HSE06 ΔSCF on r²SCAN+rVV10 geometries run on hydroxylated wurtzite ZnO(10-10), with 3.0 terminal OH, 3.0 bridging OH and 3.0 H2O per nm², Mg atom (in C5H5Mg; bonded to 5 C, and to 3 O of the surface) of the adsorbed product of the step O-H* + MgCp2 → O-Mg(C5H5)* + CpH, coverage 0.75 per nm² (remark: not checked against measurements; the product may have lower forms) finished: Mg 2p3/2 BE shift referenced to Mg bonded to 10 C in the free bis(cyclopentadienyl)magnesium molecule = -1.72 eV